Calculated properties

Task: estimate the PBEsol on rescaled r2SCAN geometries result for an added hydrogen atom in amorphous TaC (no ZPVE, mean of per-cell values) (remark: not checked against measurements; the glass itself settled at a site, which makes this unsure; a learned potential made the glass).
Answer: absorption energy per atom at the most stable site relative to H2 gas -0.52 eV